DFT-PBEsol predicts that BaMg2Sb2 (I4/mmm, #139) has a calculated band gap of 0.19 eV.
HSEsol+SOC gives Ru3RhSn8 (P422) (+2% biaxial strain in the (100) plane, other dimensions held) a calculated band gap of 0.00 eV.
HSEsol predicts that Zr4NiGe (I422, #97) has a calculated band gap of 0.00 eV.
r²SCAN+D3(BJ) predicts that OsHBr6 (C2/m) has a calculated band gap of 0.63 eV.
HSE12 gives ε-FeSi (P213, #198) (+3% biaxial strain in the (001) plane) (remark: doubtful: the k-points may have missed a band edge, or a crossing of bands) a calculated band gap of 1.89 eV. As measured, unstrained FeSi (B20, P213) has a band gap of 0.06 eV (approximate value).
SCAN+rVV10 gives Ta2O3 (C2/c, #15) a calculated band gap of 0.00 eV.
HISS gives SnGe5 (P-4m2, #115) (remark: doubtful) a calculated band gap of 0.67 eV.
DFT-HSE06 predicts that Cs2Fe4Se3S (Amm2, #38) has a calculated band gap of 0.00 eV.
DFT-HSE06 gives FeMn (Pm-3m) a calculated band gap of 0.00 eV.
DFT-HSE06 predicts that Mg2HfZrAu4 (P4/mmm, #123) has a calculated band gap of 0.00 eV.
BEEF-vdW gives CsKPdCl4 (Pmmm) (-1.5% biaxial strain in the (001) plane) a calculated band gap of 1.42 eV.
DFT-HSE06 predicts that θ-Al2O3 (+2.4% uniaxial strain along [100], other dimensions held) has a calculated band gap of 6.37 eV. Measurements on unstrained Al2O3 (θ, C2/m) find a band gap of 7.4 eV.